Computed values

Compound	System	Functional	Remark	Result
α-cristobalite SiO2(101) with a single-silanol density of 4.9 nm⁻²	band of the Mo-Cl stretch of Cl bonded to Mo (one mode per cell) at the reacting site after the step O-MoCl4* + AlMe3 → O-MoMeCl3* + AlMe2Cl (earlier: MoCl5 binds at O-H and loses Cl as HCl), 1.6 nm² cell	DFT-PBEsol	such values missed their lab check in r2SCAN+rVV10; the product may have lower forms; less sure, as it couples to atoms that were held	harmonic wavenumber 400 cm-1
amorphous In-Ga-Zn oxide (In:Ga:Zn = 2:1:1)	In atom (bonded to 6 O; to 7 O without the defect; 2.25 Å from the defect) at an O vacancy holding one H (charge +1; as H on metal; the missing O was bonded to 3 In and 1 Zn; nearest metals In at 2.0 Å, Zn at 2.0 Å, In at 2.3 Å, In at 2.4 Å and Ga at 3.2 Å)	HSE06 on r²SCAN geometries	such values missed their lab check, which had only other elements; a learned potential made the glass	quadrupole coupling C_Q of ¹¹⁵In 222 MHz
elementary step Al(CH3)3* → Al(CH3)2* + CH3* on Ru(10-15) at an Al precoverage of 5.9 nm⁻²	1.35 nm² cell	optB88-vdW//rev-vdW-DF2	the same calculation in rev-vdW-DF2 missed its lab check on clean surfaces' barriers; an adsorbed state may be short-lived; it may split as it lands; no saddle, as the path falls straight to the products; further bonds break past the saddle	energy of the proposed path's top above the adsorbed reactant 0.13 eV
bare hexagonal La2O3(0001)	band of the symmetric Mo-O stretch of O bonded to La and Mo (one mode per cell) at the reacting site after the step MoO2Cl2 → MoO2Cl* + Cl*, 1.2 nm² cell	DFT-PBEsol	not checked against measurements; the product may have lower forms	infrared intensity (per cell, field normal to the surface) 61 km/mol